DFT results

Al5N3P2 (I4/mmm), on the lattice of Al5N3As2 by HSE06 -> average DOS within approximately ±0.2 eV of the Fermi level 0.110 states/eV per atom
SrPtCuGa2 (P4/nmm) by r2SCAN (remark: doubtful) -> average DOS within approximately ±0.2 eV of the Fermi level 0.466 states/eV per atom
Hf3MoC3N (Amm2) by BEEF-vdW -> average DOS within approximately ±0.2 eV of the Fermi level 0.353 states/eV per atom
ScZr2As (Cmcm) by LDA -> average DOS within approximately ±0.2 eV of the Fermi level 1.026 states/eV per atom
ZrTiNi2Ge4 (P4mm) by r2SCAN -> average DOS within approximately ±0.2 eV of the Fermi level 0.657 states/eV per atom
VMnIr2 (P4/mmm) by PBEsol (remark: doubtful) -> average DOS within approximately ±0.2 eV of the Fermi level 0.794 states/eV per atom, avg. Fermi velocity v_F 4.303 10⁵ m/s, electron spin polarization in an energy window around E_F -34.72 %, Voigt–Reuss–Hill shear modulus 172.4 GPa, Hill Young's modulus E_H 431.7 GPa, stiffness matrix element C11 442.0 GPa
Sn3ZnS4 (R-3m) by LDA -> average DOS within approximately ±0.2 eV of the Fermi level 0.079 states/eV per atom
CaAlCl6 (Fm-3m) by AM05 -> average DOS within approximately ±0.2 eV of the Fermi level 1.053 states/eV per atom